Computed values

Crystal & Symmetry & Case & Method & Remark & Surface energy [J/m2] \\
\hline
AlAgCo$_{2}$(11$\bar{2}$0) surface & P3m1, #156 & d$_{slab}$ = 5.4 Å & EAM (force field) & - & 1.43 \\
CaLi$_{2}$I$_{4}$(110) surface & C2/m, #12 & d$_{slab}$ = 13.0 Å & DFT-LDA & doubtful: it includes the strain energy of another functional's geometry & 0.24 \\
Pt4Pd3Sb & I4/mmm & (100) surface, 7.9 Å film & DFT (PBEsol) & - & 1.77 \\
YAlCO & R-3m & (11-20) surface, 3.4 Å film & DFT-LDA & doubtful: it includes the strain energy of another functional's geometry & 1.67 \\
ZrPt6Zn5 & Cmmm & (010) surface, 12.0 Å film & vdW-DF2 & doubtful: it includes the strain energy of another functional's geometry & 0.83 \\
CuRu$_{2}$Sc$_{3}$(110) surface & P4/mmm, #123 & d$_{slab}$ = 6.8 Å & DFT (PBEsol) & - & 1.95 \\
Ir4Pt5 & I4/mmm & (100) surface, 12.4 Å film & DFT (r2SCAN) & - & 2.29 \\
VTaO$_{5}$(100) surface & P4/n, #85 & d$_{slab}$ = 6.8 Å & SevenNet-0 (machine-learned potential) & - & 0.53 \\
In2AlAs2Sb & Cm & (010) surface, 10.8 Å film & PET-OMAD-S (machine-learned potential) & - & 0.52 \\
SnTi$_{4}$C$_{2}$Se(11$\bar{2}$0) surface & P$\bar{6}$m2, #187 & d$_{slab}$ = 4.8 Å & DFT-LDA & doubtful: it includes the strain energy of another functional's geometry & 2.32 \\
Ni2Si & Pmmn & (010) surface, 3.8 Å film & HSEsol & doubtful: it includes the strain energy of another functional's geometry & 2.41 \\
Sr3BeN2O & P4/mmm & (110) surface, 7.9 Å film & HISS & doubtful: it includes the strain energy of another functional's geometry & 0.61 \\
stannite-type CdCu$_{2}$SiTe$_{4}$(100) surface & - & d$_{slab}$ = 9.1 Å & DFT (PBEsol) & doubtful: the cells may differ in a second way, such as a distortion that only some of them made, so their differences needn't come from the stated change & 0.66 \\
ZnBa$_{2}$(110) surface & I4/mmm, #139 & d$_{slab}$ = 8.6 Å & DFT-LDA & doubtful: it includes the strain energy of another functional's geometry & 0.66 \\
Hg$_{3}$Cd$_{2}$S$_{2}$Te$_{3}$(11$\bar{2}$0) surface & R3m, #160 & d$_{slab}$ = 4.4 Å & SevenNet-0 (machine-learned potential) & - & 0.07 \\
SnZr$_{2}$(101) surface & I4/mcm, #140 & d$_{slab}$ = 10.9 Å & DFT (r2SCAN) & - & 1.55 \\